Within r2SCAN+rVV10, C2H4AgN3S2 in P2_1/c is found to have an elastic stiffness C11 of 24.3 GPa, an elastic stiffness C12 of 24.2 GPa, an elastic stiffness C13 of 12.9 GPa, an elastic stiffness C22 of 29.4 GPa, an elastic stiffness C23 of 13.7 GPa and an elastic stiffness C33 of 38.5 GPa.
Within r2SCAN, cubic Pd$_{5}$CuSe$_{8}$ in F$\bar{4}$3m, No. 216 is found to have an elastic stiffness C11 of 113 GPa, an elastic stiffness C12 of 80.7 GPa and an elastic stiffness C44 of 24.3 GPa.
monoclinic Sc$_{3}$Se$_{4}$ in C2/m, No. 12 was studied in r2SCAN, where its elastic stiffness C46 equals -4.6 GPa.
Within r2SCAN+U, monoclinic Sr(VO)$_{2}$(PO$_{4}$)$_{2}$·4H$_{2}$O in Cc, No. 9 is found to have an elastic stiffness C44 of 22.6 GPa, an elastic stiffness C55 of 23.2 GPa, an elastic stiffness C66 of 82.3 GPa, an elastic stiffness C15 of 0.8 GPa, an elastic stiffness C25 of -0.3 GPa and an elastic stiffness C35 of -1.4 GPa.
Within r2SCAN, CrRh3S4 in P-43m (remark: elastically unstable) is found to have an elastic stiffness C11 of 118 GPa, an elastic stiffness C12 of 40.6 GPa and an elastic stiffness C44 of -2.6 GPa.
tetragonal Al$_{6}$ZnCuLa$_{2}$ in P4mm, No. 99 was studied in r2SCAN, where its elastic stiffness C11 equals 152 GPa, its elastic stiffness C12 equals 31.0 GPa, its elastic stiffness C13 equals 62.6 GPa, its elastic stiffness C33 equals 124 GPa, its elastic stiffness C44 equals 69.8 GPa and its elastic stiffness C66 equals 58.5 GPa.
Within r2SCAN+rVV10, triclinic C$_{3}$H$_{6}$N$_{8}$Na$_{2}$O$_{4}$ in P$\bar{1}$, No. 2 is found to have an elastic stiffness C24 of 5.6 GPa, an elastic stiffness C25 of -9.8 GPa, an elastic stiffness C26 of -0.7 GPa, an elastic stiffness C34 of 3.4 GPa, an elastic stiffness C35 of -14.3 GPa and an elastic stiffness C36 of -0.8 GPa.
triclinic CoBiBaO$_{4}$ in P$\bar{1}$, No. 2 was studied in r2SCAN+U, where its elastic stiffness C24 equals -3.5 GPa, its elastic stiffness C25 equals -6.7 GPa, its elastic stiffness C26 equals -3.6 GPa, its elastic stiffness C34 equals -8.7 GPa, its elastic stiffness C35 equals -5.7 GPa and its elastic stiffness C36 equals 4.3 GPa.
orthorhombic CuLa$_{3}$O$_{2}$S$_{3}$ in Pnma, No. 62 was studied in r2SCAN, where its elastic stiffness C44 equals 46.8 GPa, its elastic stiffness C55 equals 34.8 GPa and its elastic stiffness C66 equals 39.7 GPa.
Within r2SCAN, rhombohedral Pt$_{3}$Ca$_{2}$O$_{8}$ in R$\bar{3}$m, No. 166 is found to have an elastic stiffness C11 of 246 GPa, an elastic stiffness C12 of 118 GPa, an elastic stiffness C13 of 85.3 GPa, an elastic stiffness C33 of 167 GPa, an elastic stiffness C44 of 31.8 GPa and an elastic stiffness C14 of -8.1 GPa.
orthorhombic Au$_{5}$Pt$_{5}$Sr$_{2}$ in Pmmm, No. 47 was studied in r2SCAN, where its elastic stiffness C11 equals 272 GPa, its elastic stiffness C12 equals 102 GPa, its elastic stiffness C13 equals 93.9 GPa, its elastic stiffness C22 equals 210 GPa, its elastic stiffness C23 equals 92.1 GPa and its elastic stiffness C33 equals 201 GPa.
triclinic Ni$_{2}$Mn$_{3}$SbP$_{6}$O$_{24}$ in P1, No. 1 was studied in r2SCAN+U, where its elastic stiffness C45 equals -6.2 GPa, its elastic stiffness C46 equals -10.5 GPa and its elastic stiffness C56 equals -13.2 GPa.
KSnS4 in P21/c was studied in r2SCAN+rVV10, where its elastic stiffness C44 equals 14.5 GPa, its elastic stiffness C55 equals 10.5 GPa, its elastic stiffness C66 equals 17.1 GPa, its elastic stiffness C15 equals 2.5 GPa, its elastic stiffness C25 equals 4.5 GPa and its elastic stiffness C35 equals 1.0 GPa.
tetragonal Ga$_{2}$PdIrSr in P4/nmm, No. 129 was studied in r2SCAN, where its elastic stiffness C11 equals 151 GPa, its elastic stiffness C12 equals 65.1 GPa, its elastic stiffness C13 equals 80.9 GPa, its elastic stiffness C33 equals 130 GPa, its elastic stiffness C44 equals 35.0 GPa and its elastic stiffness C66 equals 35.1 GPa.
Within r2SCAN+rVV10, monoclinic Cu$_{2}$Ba$_{3}$K$_{2}$Sb$_{2}$S$_{10}$ in C2/m, No. 12 is found to have an elastic stiffness C44 of 15.6 GPa, an elastic stiffness C55 of 16.4 GPa, an elastic stiffness C66 of 15.8 GPa, an elastic stiffness C15 of -5.7 GPa, an elastic stiffness C25 of -1.9 GPa and an elastic stiffness C35 of -8.0 GPa.
cubic Al$_{4}$Pt$_{13}$La$_{6}$ in Im$\bar{3}$m, No. 229 was studied in r2SCAN, where its elastic stiffness C11 equals 172 GPa, its elastic stiffness C12 equals 120 GPa and its elastic stiffness C44 equals 59.4 GPa.
Within r2SCAN+U, triclinic CrCaP$_{2}$O$_{7}$ in P$\bar{1}$, No. 2 is found to have an elastic stiffness C24 of 9.3 GPa, an elastic stiffness C25 of 0.0 GPa, an elastic stiffness C26 of 21.0 GPa, an elastic stiffness C34 of 3.6 GPa, an elastic stiffness C35 of -16.8 GPa and an elastic stiffness C36 of -8.2 GPa.
Within r2SCAN, orthorhombic FeMn$_{3}$Zr$_{2}$ in Ama2, No. 40 is found to have an elastic stiffness C11 of 175 GPa, an elastic stiffness C12 of 32.6 GPa, an elastic stiffness C13 of 37.7 GPa, an elastic stiffness C22 of 194 GPa, an elastic stiffness C23 of 49.5 GPa and an elastic stiffness C33 of 162 GPa.
Within r2SCAN+rVV10, monoclinic In$_{2}$YGeTe$_{4}$ in P2/m, No. 10 is found to have an elastic stiffness C44 of 33.2 GPa, an elastic stiffness C55 of 34.8 GPa, an elastic stiffness C66 of 24.4 GPa, an elastic stiffness C15 of -11.9 GPa, an elastic stiffness C25 of 15.1 GPa and an elastic stiffness C35 of 3.2 GPa.
tetragonal IrRuNb$_{2}$ in P4/mmm, No. 123 was studied in r2SCAN, where its elastic stiffness C11 equals 308 GPa, its elastic stiffness C12 equals 230 GPa, its elastic stiffness C13 equals 216 GPa, its elastic stiffness C33 equals 396 GPa, its elastic stiffness C44 equals 86.8 GPa and its elastic stiffness C66 equals 66.3 GPa.
monoclinic Zn$_{5}$AuZr$_{4}$ in C2/m, No. 12 was studied in r2SCAN, where its elastic stiffness C46 equals 13.3 GPa.
La6SbAs2Te3 in C2/m was studied in r2SCAN+rVV10, where its elastic stiffness C44 equals 67.0 GPa, its elastic stiffness C55 equals 28.5 GPa, its elastic stiffness C66 equals 23.7 GPa, its elastic stiffness C15 equals 20.3 GPa, its elastic stiffness C25 equals -11.0 GPa and its elastic stiffness C35 equals -8.3 GPa.
tetragonal In$_{3}$Y$_{2}$Ca in P4/mmm, No. 123 was studied in r2SCAN, where its elastic stiffness C11 equals 69.5 GPa, its elastic stiffness C12 equals 41.1 GPa, its elastic stiffness C13 equals 46.4 GPa, its elastic stiffness C33 equals 64.6 GPa, its elastic stiffness C44 equals 45.4 GPa and its elastic stiffness C66 equals 47.9 GPa.
X2-Sc$_{2}$SiO$_{5}$ was studied in r2SCAN, where its elastic stiffness C46 equals 10.3 GPa.